Calculated properties

- the reaction SiF2CH3* → SiFCH3* + F* on Si-terminated MnP-type RhSi(011) (axes b < a < c): rev-vdW-DF2 (remark: this method missed its lab check; the saddle has no imaginary mode on a rigid slab) forward activation barrier from the adsorbed reactant 0.02 eV